crystal & space group & method & weak moment m$_{WFM}$ per magnetic atom [μB] & canting angle of the magnetic moments [deg] \\
\hline
Mn$_2$MoF$_7$ & C2, No. 5 & r2SCAN with spin-orbit coupling & 0.031 & 0.31 \\